Within r2SCAN, Gd5As2O10I (C2/m) is found to have a formation energy of -2.98 eV per atom.

Within r2SCAN+U+rVV10, V2WBr12 (C2/m) is found to have a formation energy of -0.75 eV per atom.